According to r2SCAN, a sheet of GeCrTe3 (R-3, no. 148) (1 layer) has a CBM effective mass of 0.53 mₑ.
According to mBJ, Zr3GeSi2N8 (Pm) (remark: doubtful) has a CBM effective mass of 1.01 mₑ.
According to MS2, a sheet of r-boron nitride (R3m, no. 160) (1 layer) has a CBM effective mass of 0.95 mₑ.
According to r2SCAN, CsKAgGaF6 (F-43m, no. 216) has a CBM effective mass of 0.48 mₑ.
According to PBE, SrCaSn2O6 (Fm-3m) has a CBM effective mass of 0.19 mₑ.
According to PBE, a sheet of HfSSe (P3m1, no. 156) (5 layers) has a CBM effective mass of 0.40 mₑ.
According to r2SCAN, ordered ScTa0.5Nb0.5O4 (P2, no. 3) has a CBM effective mass of 2.01 mₑ.
According to r2SCAN, ordered Zn0.75Cd0.25Te0.5Se0.5 (Cmm2, no. 35) has a CBM effective mass of 0.11 mₑ.
According to rSCAN, ordered TiBr1.5Cl2.5 (P1, no. 1) (remark: doubtful) has a CBM effective mass of 3.61 mₑ.
At the PBEsol level, ordered Ga0.2Al0.8Sb (R3m, no. 160) shows a CBM effective mass of 0.07 mₑ.
According to LDA, ordered Hf0.5Ti0.5AsBr (Pm, no. 6) has a CBM effective mass of 0.92 mₑ.
At the PBEsol level, LuGaAl2O6 (R3, no. 146) shows a CBM effective mass of 0.37 mₑ.
According to rev-vdW-DF2, aluminum monoselenide (AlSe) (C2/m, no. 12) has a CBM effective mass of 0.42 mₑ.
At the PBE+D3(BJ) level, ordered InSe0.5S0.5 (R3m, no. 160) shows a CBM effective mass of 0.10 mₑ.
According to PBE, ordered CsAgI1.5Cl1.5 (Fmm2, no. 42) (remark: doubtful: the gap is so narrow that the bands may be inverted) has a CBM effective mass of 0.26 mₑ.
At the SCAN level, ordered YSc2Al0.5Ga0.5N4 (P1, no. 1) shows a CBM effective mass of 0.33 mₑ.